Simulation summary

In5N2P3 (space group Cm), (010) surface, 5.8 Å film by HSE06 -> electron affinity (EA) 4.14 eV
Cd1 Se3 Te3 Zn5 (space group No. 8), gold on the zinc site (site 3 of 5), 1 in 15 by LDA (remark: doubtful: it includes the strain energy of another functional's geometry) -> substitution energy E_sub 2.06 eV